{"formula": "Fm-3m CeO2(111)/P-3m1 MgBr2(0001) interface", "xc": "r²SCAN+rVV10 with HSE06 band edges", "valence-band edge of CeO2 above that of MgBr2 [eV]": 1.10, "conduction-band edge of CeO2 above that of MgBr2 [eV]": -0.886}
{"formula": "F-43m ScPdSb(110) on top of I4_1/amd LuVO4(100)", "xc": "r²SCAN+rVV10", "work per unit area to separate the interface into two free surfaces [J/m²]": 1.47, "d_min (film–substrate) [Å]": 2.01, "interface dipole (ID) [eV]": -0.637}
{"formula": "ZnTe(110)/NiSi interface", "xc": "r²SCAN with HSE06 band edges", "remark": "this method failed a lab check: a barrier's change between two contacts on one III–V crystal; this method failed a lab check: a barrier's change between two nitrides or other such compounds on Si or Ge", "φBn [eV]": 1.06, "φBp [eV]": 0.902}
{"formula": "MoSe2 on HfS3", "xc": "r²SCAN+rVV10", "interlayer binding energy per unit area [meV Å⁻²]": 17.6, "vertical distance between the layers [Å]": 3.44, "interfacial dipole shift [eV]": 0.0273}